Simulation summary

## a-Si3N4 with 4.3 NH2/nm² and 4.3 NH/nm², WF6 adsorbed, surface cell area 1.16 nm², p = 10 Pa
transition-state theory on r2SCAN+rVV10 results
remark: not checked against measurements; one patch of a glass that a learned potential made; the adsorbed molecule has a nearly broken bond; the slab has a lower form
log10 θ_mol,eq (fractional, non-reactive) at 250 °C: -2.9

## aqueous ligand substitution [HfCl2(OH)2(H2O)2] + H⁺ + Cl⁻ → [HfCl3(OH)(H2O)2] + H2O
ωB97M-V/SMD//B3LYP-D4 with no outer waters and a literature proton hydration energy results
remark: not checked against measurements, and ωB97M-V/SMD's mean absolute error on binding constants is 8.1 log units
logarithm of the equilibrium constant (log_10 K) at 25 °C: 3.9
standard molar Gibbs energy of reaction at 25 °C: -22.0 kJ mol⁻¹

## gas-phase dissociative electron attachment e⁻ + SiH2Et → SiHEt⁻ + H
B2GP-PLYP-D3(BJ)//ωB97X-D3(BJ) results
remark: not checked against measurements
thermochemical threshold at 0 K: 2.15 eV

## OH-terminated α-cristobalite SiO2(101) bearing 4.9 single Si–OH groups per square nanometer, Hf atom (in Cl3H2Hf2O3; bonded to 2 O and 3 Cl) of the adsorbed product of the step Hf-O-H* + HfCl4 → Hf-O-HfCl3* + HCl (earlier: HfCl4 binds at O-H and loses Cl as HCl, then H2O replaces the grafted group's Cl with OH, releasing HCl (three times)), coverage 0.61 × 10¹⁴ cm⁻²
r2SCAN+rVV10 results
remark: the product may have lower forms
minimum Hf–O bond length: 1.94 Å
length of the longest hafnium–oxygen bond: 2.19 Å
minimum Hf–Cl bond length: 2.32 Å
length of the longest hafnium–chlorine bond: 2.41 Å
Δz above the uppermost heavy atom of the adsorbate-free surface: 2.6 Å

## Si(OSiH3)(SiH3)2-H + HF(aq) (Si–H cleavage, Si native oxide cluster model), 1 M etchant, 3 more waters treated explicitly, associative channel
r2SCAN-D4/SMD//B3LYP-D4 results
remark: this method missed its lab check
overall free-energy barrier ΔG‡ (25 °C, largest climb from the reactants or any earlier minimum): 57.1 kJ mol⁻¹
decadic logarithm of the Eyring–Polanyi rate per bond in s⁻¹ at 25 °C with etchant at 1 mol dm⁻³: 2.8

## noncentrosymmetric orthorhombic Pca2₁ polymorph of HfO2, (101)-oriented film at -2% biaxial strain, lowest unconstrained polarization-switching path found for 32 formula units
r2SCAN+rVV10 results
remark: the saddle is unconfirmed
cell volume per cation at the saddle point: 33.84 Å^3
calculated Eg (at the transition state): 5.17 eV

## beta-Ga2O3 (C2/m), O-site N (N_{O}), 3-coordinate O site, mean O–Ga bond length 1.87 Å, spin-only moments 0 μB (charge +1) and 1 μB (charge 0)
HSE06 results
E(0/+) - E_VBM: 1.61 eV
E_CBM - E(0/+): 2.60 eV

## B1-phase Al0.83Sc0.17N with Gd occupying 4.17% of cation sites, zero pressure, one Al38Sc8Gd2N48 SQS
r2SCAN+rVV10 results
Al effective coordination number: 5.8
mean Al bond length: 2.060 Å
Sc effective coordination number: 5.8
mean Sc bond length: 2.148 Å
Gd effective coordination number: 5.9
mean Gd bond length: 2.235 Å